Crystal & Case & Theory & Remark & Result \\
\hline
amorphous SiO2 with 4.1 OH per nm² & reaction O-H* + Mo(MeCp)(CO)2(NO) → O-Mo(CO)2(NO)* + MeCpH (Mo(MeCp)(CO)2(NO) = dicarbonyl(methylcyclopentadienyl)(nitrosyl)molybdenum) at a full inhibitor layer of (dimethylamino)trimethylsilane (bound by SiMe3(NMe2) + H* → SiC3H9* + C2H7N; 2.8 per nm²), less one molecule per cell,, 1.45 nm² cell & ωB97M-V//r2SCAN+rVV10 & not checked against measurements; from a constrained structure, not a true saddle; one patch of a glass that a learned potential made; the slab has a lower form & transition-state energy (relative to the separated reactants) 0.50 eV; activation barrier (from the adsorbed state) 1.29 eV; shift of the transition-state energy by the inhibitor (inhibited less uninhibited surface, each at its best site) -0.23 eV \\
clean (0001) surface of ruthenium & reaction [C4H9S]* + SiH2(NEt2)2 → NEt2* + [C4H9S]SiH2(NEt2) (SiH2(NEt2)2 = bis(diethylamino)silane) at a full inhibitor layer of butanethiol (bound by BuSH → C4H9S* + ½ H2; 5.7 per nm²), less one molecule per cell,, 1.57 nm² periodic slab model & optB88-vdW//r2SCAN+rVV10 & not checked against measurements; from a constrained structure, not a true saddle & transition-state energy (relative to the separated reactants) 3.01 eV; activation barrier (from the adsorbed state) 3.91 eV \\
Ru(0001) surface covered by disordered RuO$_{2}$ with 3.8 OH/nm² (Ru native-oxide model) & reaction Ru(chd)(CO)3 → Ru(CO)3* + chd* (Ru(chd)(CO)3 = tricarbonyl(1,3-cyclohexadiene)ruthenium), 1.57 nm² periodic slab model & r2SCAN+rVV10 & this method missed its lab check on barriers; one patch of a glass that a learned potential made; the saddle may be that of another motion & transition-state energy (relative to the separated reactants) 0.44 eV \\
clean (110) surface of tungsten & reaction MoO2(acac)2 → C10H13MoO6* + H* (by C-H scission; MoO2(acac)2 = bis(acetylacetonato)dioxomolybdenum) at a full inhibitor layer of aniline (bound by aniline → C6H6N* + ½ H2; 2.7 per nm²), 1.48 nm² periodic slab model & optB88-vdW//r2SCAN+rVV10 & not checked against measurements & transition-state energy (relative to the separated reactants) -0.57 eV; activation barrier (from the adsorbed state) 2.10 eV; shift of the transition-state energy by the inhibitor (inhibited less uninhibited surface, each at its best site) 4.61 eV \\